DFT results

| compound | space group | case | experiment | method | remark | result |
|---|---|---|---|---|---|---|
| Mg6S5Se | C2/m | - | - | evGW@r²SCAN | - | computed widest gap near the Fermi level 4.333 eV; computed gap between filled and empty levels 4.333 eV |
| gallium oxide (Ga2O3) | P6_3/mmc | In_Ga (6-fold site), 1 in every 16 substituted | undoped Ga2O3 (C2/m): band gap 4.7 eV (approximate value) | revTPSS | - | computed widest gap near the Fermi level 2.103 eV; computed gap between filled and empty levels 2.103 eV |
| Cl2Fr4O | I4/mmm | P_O, 1 in every 5 substituted | - | HSE06 | doubtful | computed widest gap near the Fermi level 0.484 eV; computed gap between filled and empty levels 0.484 eV; net spin moment of the cell 1 μB |
| NaO6RuSr3 | R-3c | Fe_Ru, 1 in every 4 substituted | - | r²SCAN50 | not the ground state | computed widest gap near the Fermi level 4.977 eV; computed gap between filled and empty levels 4.977 eV; net spin moment of the cell 12 μB; largest spin moment on one atom 3.614 μB |
| ordered CuGa0.5Al0.5S2 | I-42m | Zn_Cu, with 25% zinc | - | r2SCAN | - | computed widest gap near the Fermi level 0.853 eV; computed gap between filled and empty levels 0.000 eV |
| ordered W0.5Mo0.5Se0.5Te1.5 | Pmm2 | - | - | optB88-vdW | - | computed widest gap near the Fermi level 0.751 eV; computed gap between filled and empty levels 0.751 eV |
| Ba2AlTaO6 | Fm-3m | - | - | DSH | - | computed widest gap near the Fermi level 6.405 eV; computed gap between filled and empty levels 6.405 eV |
| As5Ga4In2Sb | Pm | neutral V_As (site 4 of 5), 48-atom host supercell | - | HSE06 | - | computed widest gap near the Fermi level 0.360 eV; computed gap between filled and empty levels 0.000 eV |
| strontium digermanide (SrGe2) | Pnma | Ba_Sr (9-fold site), 1 in every 8 substituted | - | r2SCAN | - | computed widest gap near the Fermi level 0.684 eV; computed gap between filled and empty levels 0.684 eV |
| cubic barium fluoride | Fm-3m | neutral H_i, 24-atom host supercell | undoped BaF2 (Fm-3m): band gap 10.5 eV | LDA | doubtful | computed widest gap near the Fermi level 3.152 eV |
| GeO8ScSiTa | I-4m2 | Nb_Ta, 1 in every 4 substituted | - | HSE06 | - | computed widest gap near the Fermi level 4.796 eV; computed gap between filled and empty levels 4.796 eV |
| wolframite-type nickel tungstate | - | Sb_Ni, 1 in every 4 substituted | undoped NiWO4 (wolframite, P2/c): band gap 2.97 eV | HSEsol | not the ground state | computed widest gap near the Fermi level 1.343 eV; computed gap between filled and empty levels 0.104 eV; net spin moment of the cell 5 μB; largest spin moment on one atom 1.745 μB |